Computed values

| Formula | Symmetry | Case | Theory | Average volume per atom [Å³/atom] |
|---|---|---|---|---|
| YAl2 | P6/mmm | -2% biaxial strain in the (0001) plane | MS-B86bl | 20.9 |